Calculated properties

According to optB88-vdW, the (010) surface plane of IrSiY2 (space group Amm2) (film 8.3 angstroms in thickness) has a work function Φ of 3.02 eV.
At the DFT-PBEsol level, the (110) surface plane of Cu5Rh (space group P4/mmm) (film 7.3 angstroms in thickness) shows a work function Φ of 4.87 eV.
At the DFT-PBEsol level, the (10-10) surface plane of PdSc6Si2 (space group P-62m) (film 12.6 angstroms in thickness) shows a work function Φ of 2.97 eV.
According to DFT-r2SCAN, the (100) surface plane of Cu2Sr2Zn (space group Immm) (film 6.3 angstroms in thickness) has a work function Φ of 2.62 eV.
At the HISS level, the (001) surface of TiCoP (space group Pnma) (10.2 Å film) shows a work function Φ of 3.51 eV.
At the DFT-HSE06 level, the (11-20) surface plane of AsGaIn2P2 (space group P-3m1) (film 9.5 angstroms in thickness) shows a work function Φ of 5.08 eV.
According to DFT-PBEsol, the (010) surface of Ni3CuSn3 (space group Cm) (10.1 Å film) has a work function Φ of 4.56 eV.
At the mBEEF level, the (010) surface plane of Au3In4Sb2 (space group Immm) (film 9.4 angstroms in thickness) shows a work function Φ of 4.63 eV.